Calculated properties

BiSbS3 in Cm, two-dimensional structure, 1-layer; r2SCAN meta-GGA; CBM effective mass: 0.29 m_e
SnPtS2Se2 in P2/m; rev-vdW-DF2; CBM effective mass: 0.71 m_e
MoSeTe in P63mc; LDA (VWN); CBM effective mass: 0.55 m_e
HfPtS2Se2 in Pm, two-dimensional structure, 1-layer; r2SCAN meta-GGA; CBM effective mass: 0.42 m_e
Cd3Se2S in Cmc21; DFT-LDA; CBM effective mass: 0.08 m_e
Zn4SnGeSi2O12 in R3; DFT (PBEsol); CBM effective mass: 0.26 m_e
lanthanum scandium gallium oxide (LaSc2GaO6) in R3; r2SCAN meta-GGA (remark: doubtful); CBM effective mass: 3.33 m_e
GaTeCl in Pnnm, two-dimensional structure, 2-layer-thick film; PBE+D3(BJ); CBM effective mass: 0.33 m_e
Hf2S3Se in Cm; PBE+D3(BJ) (remark: doubtful); CBM effective mass: 0.51 m_e
copper silver aluminum sulfide (CuAgAl2S4) in I-4; rSCAN; CBM effective mass: 0.23 m_e
GaAlTeO6 in P-421m; DFT (PBE); CBM effective mass: 0.28 m_e
GaS in P63mc, sheet, 2 layers; DFT-LDA; CBM effective mass: 0.47 m_e
hafnium nitride chloride (HfNCl) in Pmmn, two-dimensional structure, 1-layer; GLLB-SC; CBM effective mass: 0.47 m_e
Zn4CdS4Se in Cm; DFT (PBE); CBM effective mass: 0.14 m_e
TiSiN2O in Cm; DFT (PBE); CBM effective mass: 1.79 m_e
Pb3S2Se in P-3m1; LAK (remark: doubtful); CBM effective mass: 0.19 m_e
SrCaHf2O4F4 in Pm; DFT-LDA (remark: doubtful); CBM effective mass: 1.76 m_e
germanium disulfide (GeS2) in P42/nmc, two-dimensional structure, 1-layer; PBE+D3(BJ); CBM effective mass: 0.31 m_e
rhombohedral molybdenum disulphide, two-dimensional structure, 2-layer-thick film; r2SCAN+D3(BJ); CBM effective mass: 0.44 m_e
2H-SnS2 in P-3m1, sheet, 4 layers; PBE+D3(BJ); CBM effective mass: 0.39 m_e
YScTa2O8 in P2; DFT (PBEsol) (remark: doubtful); CBM effective mass: 1.75 m_e
indium gallium aluminum antimonide (InGaAl2Sb4) in I-42m; DFT (PBEsol) (remark: doubtful); CBM effective mass: 0.12 m_e
TiGe2SiO8 in Pmmn; DFT (PBEsol); CBM effective mass: 0.94 m_e
Hf3Zr3N6S2O in Cm; r2SCAN meta-GGA; CBM effective mass: 0.58 m_e